DFT results

Crystal & Case & Functional & Working capacity [mmol/g] \\
\hline
ATO-type SiO2 at 355 K and 1.6 bar & 20% Xe in Kr, emptied to 0.02 bar & VASP (rev-vdW-DF2) & 0.615 \\